DFT results

intermetallic LiNiAl2 (space group Fm-3m), neutral missing nickel atom, 32-atom cell, from the pure elements
functional: WC
remark: doubtful: it includes the strain energy of another functional's geometry
E_form: 2.54 eV

magnesium titanate (space group C2/m), neutral missing oxygen atom (3-fold site), 30-atom cell, from the pure elements
functional: PBEsol
E_form: 6.23 eV

SnSi5Ge6 (space group P3m1), neutral Ge vacancy (site 5 of 6), 48-atom cell, from the pure elements
functional: r²SCAN
remark: doubtful
E_form: 0.97 eV

ScInSiGeO7 (space group P1), neutral H interstitial, 33-atom cell, from the pure elements
functional: PBE
remark: doubtful: it includes the strain energy of another functional's geometry
E_form: 1.48 eV

AlBNP (space group P3m1), neutral missing nitrogen atom, under -1% of biaxial strain in the (0001) plane (on the ordered crystal's own axes), 36-atom cell, from the pure elements
functional: PBE+D3
remark: doubtful: it includes the strain energy of another functional's geometry
E_form: 4.76 eV

Zn2SeTe (space group Pm), neutral missing zinc atom (site 1 of 6), 24-atom cell, from the pure elements
functional: PBEsol
E_form: 2.41 eV

HfZrTi2N4 (hafnium zirconium titanium nitride) (space group I-4m2), neutral missing nitrogen atom (next to 2 Hf, 3 Ti and 1 Zr), 32-atom cell, from the pure elements
functional: PBE
E_form: 2.95 eV

Hf3SSe5 (space group P3m1), neutral selenium antisite on the sulfur site, 36-atom cell, from the pure elements
functional: PET-OMat-S+D3(BJ) (machine-learned potential)
E_form: 0.54 eV